crystal  symmetry  system  theory  remark  binding energy to the dislocation (positive if they attract, charge -1) [eV]
gallium phosphide  F$\bar{4}$3m, cubic  substitutional C on the P site at the P-core 30° Shockley partial, Burgers vector 1/6⟨112⟩, line along ⟨110⟩, glide plane (111), core structure: glide set, with its core atoms paired along the line, one defect per 15.4 Å of line  DFT-r2SCAN  this method missed its lab check in Si; includes the potential of a charged line, which depends on the cell  0.50